Computed values

crystal	space group	case	theory	average outward relaxation of the first-neighbor shell around the defect [Å]	maximum change in position of a host atom [Å]
Na2CdPb	F-43m	neutral Cd vacancy, 32-atom cell	PBEsol	-0.203	0.415
cubic Laves phase SrPd2	Fd-3m	neutral Pd vacancy, 24-atom cell	PBE	0.008	0.030